Cd2Sr2BaO5 [C2/m, monoclinic] by HISS+SOC (remark: without LO-TO splitting) -> highest Γ-point phonon frequency 456 cm^-1
C (carbon) [R-3m, rhombohedral], +2.4% uniaxial strain parallel to [0001] by vdW-DF-C09 (remark: doubtful: the k-mesh, or the interpolation on it, may be too coarse; without LO-TO splitting) -> highest Γ-point phonon frequency 1608 cm^-1; vs observed: unstrained C (diamond, Fd-3m): highest zone-centre phonon 1332 cm⁻¹ (single crystal, Raman)
Ga2InSb3 [I-4m2, tetragonal], external pressure of 1 GPa by DFT (PBEsol) (remark: without LO-TO splitting) -> highest Γ-point phonon frequency 214 cm^-1
ScNb2Mn3 [P4/mmm], at 2 GPa by MACE-MPA-0 (machine-learned potential) (remark: without LO-TO splitting) -> highest Γ-point phonon frequency 238 cm^-1
Hf4RhIn [P4/mmm], -2.4% biaxial strain in the (001) plane by DFT (PBEsol) (remark: without LO-TO splitting) -> highest Γ-point phonon frequency 166 cm^-1
Lu2O2Te [P-3m1, trigonal] by DFT (PBEsol) (remark: without LO-TO splitting) -> highest Γ-point phonon frequency 465 cm^-1
Ca3Bi2 (calcium bismuthide) [R-3, rhombohedral] by DFT (PBEsol) (remark: without LO-TO splitting) -> highest Γ-point phonon frequency 206 cm^-1
AlCuTi2 [Amm2, orthorhombic] by HSE06 hybrid DFT (remark: without LO-TO splitting) -> highest Γ-point phonon frequency 375 cm^-1
ordered PbS0.8Te0.2 [R-3m, rhombohedral], (11-20) biaxial strain, ε = -1% by DFT (PBEsol) (remark: without LO-TO splitting) -> highest Γ-point phonon frequency 230 cm^-1
Rh3ZrB [Pm-3m, cubic] by GAM (remark: without LO-TO splitting) -> highest Γ-point phonon frequency 637 cm^-1
cubic perovskite BaMoO3 [Pm-3m], -2% uniaxial strain along [111] by PET-OMAD-S (machine-learned potential) (remark: without LO-TO splitting) -> highest Γ-point phonon frequency 554 cm^-1
NaGaGe [P63/mmc] by DFT (PBEsol) (remark: without LO-TO splitting) -> highest Γ-point phonon frequency 285 cm^-1
IrKSe2 [R3m, rhombohedral] by r2SCAN meta-GGA (remark: without LO-TO splitting) -> highest Γ-point phonon frequency 217 cm^-1
ordered Cd0.5Hg0.5Se [Cm, monoclinic] by Stillinger-Weber (force field) (remark: without LO-TO splitting) -> highest Γ-point phonon frequency 246 cm^-1
α-oxygen [C2/m, monoclinic] by BLYP+D3 (remark: without LO-TO splitting) -> highest Γ-point phonon frequency 1468 cm^-1
ZnSnSrSb2 [Cmc21, orthorhombic] by DFT (PBEsol) (remark: without LO-TO splitting) -> highest Γ-point phonon frequency 160 cm^-1
TaB2F8 [C2/m] by rVV10 (remark: without LO-TO splitting) -> highest Γ-point phonon frequency 1213 cm^-1
TaMg3N3 [Cmcm, orthorhombic], ε_biax = +2% in the (100) plane, all other strains zero by MACE-MPA-0 (machine-learned potential) (remark: without LO-TO splitting) -> highest Γ-point phonon frequency 763 cm^-1
SnReS3Se [P3m1] by HSE06+D3(BJ) (remark: without LO-TO splitting) -> highest Γ-point phonon frequency 403 cm^-1
CsHS (cesium hydrosulfide) [P21/m, monoclinic], fixed RbHS cell by r2SCAN meta-GGA (remark: without LO-TO splitting) -> highest Γ-point phonon frequency 2676 cm^-1
Ag2MgSiSe4 [I-42m, tetragonal], +3% uniaxial strain parallel to [001] by DFT (PBEsol) (remark: without LO-TO splitting) -> highest Γ-point phonon frequency 406 cm^-1
α-magnesium chloride by PBEsol+D3 (remark: without LO-TO splitting) -> highest Γ-point phonon frequency 363 cm^-1
MgAs2 [I4122, tetragonal] by DFT (PBEsol) (remark: without LO-TO splitting) -> highest Γ-point phonon frequency 295 cm^-1
Pd3NiNb4Ta4 [I4mm, tetragonal], external pressure of 1.5 GPa by DFT (PBEsol) (remark: without LO-TO splitting) -> highest Γ-point phonon frequency 254 cm^-1
Mg3ZnSe4 [P-43m], at 10 GPa by DFT (PBEsol) (remark: without LO-TO splitting) -> highest Γ-point phonon frequency 362 cm^-1
Al3N2As [P3m1] by HSE06 hybrid DFT (remark: without LO-TO splitting) -> highest Γ-point phonon frequency 714 cm^-1
AlLiTe2O8 [C2/m, monoclinic], fixed LiAlSe2O8 cell by r2SCAN meta-GGA (remark: without LO-TO splitting) -> highest Γ-point phonon frequency 888 cm^-1
ordered GeS0.25Se0.25Te0.5 [R3m, rhombohedral], ε_biax = -1.5% in the (0001) plane, all other strains zero by r2SCAN meta-GGA (remark: without LO-TO splitting) -> highest Γ-point phonon frequency 247 cm^-1
Ba2FeSbO6 [Fm-3m] by r2SCAN meta-GGA (remark: not the ground state; without LO-TO splitting) -> highest Γ-point phonon frequency 705 cm^-1
Nb6VTi [P4/mmm, tetragonal] by PET-MAD-S 1.6 (machine-learned potential) (remark: without LO-TO splitting) -> highest Γ-point phonon frequency 219 cm^-1
Al3P2As [I-4m2, tetragonal] by GFN1-xTB (tight binding) (remark: without LO-TO splitting) -> highest Γ-point phonon frequency 406 cm^-1
Zn3GeN [Pm-3m, cubic] by PET-MAD-S 1.6 (machine-learned potential) (remark: without LO-TO splitting) -> highest Γ-point phonon frequency 420 cm^-1